Simulation summary

* Ga₃PTe₃ [No. 20]: HSE06 hybrid DFT calculated bandgap 0.68 eV